Calculations on an N atom (in C11H24N3Zr; bonded to 2 C and Zr; accepting an H bond from O; one of 2 alike) of reacted ZrCp(NMe2)3 (turned into C11H24N3Zr (with H from the slab, on O)) on amorphous Al2O3 with 7.2 OH per nm² (coverage 0.45 per nm²) with r2SCAN on r2SCAN+rVV10 geometries (remark: one small patch, and a learned potential made the glass; the surface is metastable, as it has a lower form; other products may be lower) yield a Bader charge of N (ground state) of -1.27 e, a Bader charge of N (with the core hole, counting its charge) of -1.20 e, an adsorbate's gain of Bader electrons with the core hole (which overstates the charge transfer) of 0.11 and a range of the initial-state N 1s shifts over the like atoms (highest less lowest) of 0.16 eV.
With r2SCAN molecular dynamics, we obtain for the recoil ejection of H from the surface of monolayer MoS<sub>2</sub> with 1.4 H per nm² added (1.40 nm² slab at 0 K, outermost H with 1 bond to substrate S, launched at 1.239 eV along the outward normal, single run) a kinetic energy of the H along the normal (at 3.93 fs) of 0.56 eV, a kinetic energy of the H along the normal (at 10.21 fs) of 0.20 eV, a kinetic energy of the H along the normal (at 20.59 fs) of 0.11 eV and a kinetic energy of the H along the normal (at 31.17 fs) of 0.08 eV.
Calculations on O at a vacancy trap on the P sublattice of molybdenum phosphide (space group P-6m2) (O coordinated by 3 Mo) with r2SCAN+rVV10 on rescaled r2SCAN geometries (remark: not checked against measurements) yield a binding energy of interstitial O to the vacancy (positive if they attract, without zero-point energy) of 2.78 eV and a binding energy of interstitial O to the vacancy (positive if they attract, with zero-point energy from r2SCAN) of 2.79 eV.
Calculations on substitutional Mg on the Ga site at the Ga-core 30° Shockley partial in gallium phosphide (space group F-43m) (Burgers vector 1/6⟨112⟩, line along ⟨110⟩, glide plane (111), core structure: glide set, with its core atoms paired along the line, one defect per 15.4 Å of line) with dielectric-dependent r2SCAN hybrid on r2SCAN geometries (remark: the same calculation in r2SCAN missed its lab check in Si; includes the potential of a charged line, which depends on the cell) yield a binding energy to the dislocation (positive if they attract, charge -1) of 0.24 eV.